* Ca4Zr3V8TcO32 (Fmm2): HSEsol calculated band gap 2.80 eV
* ordered BeGe0.5Si0.5P2 (I-4), (110) surface: r2SCAN+rVV10 semilocal EA 4.62 eV, VBM depth below vacuum (semi-local functional) 5.67 eV